DFT results

ClNO2Rb2 [Cm] by the Bethe-Salpeter equation (on r²SCAN's bands) => splitting between the lowest singlet and triplet excitons 1093.8 meV, binding energy of the lowest singlet exciton by the Bethe-Salpeter equation 4.692 eV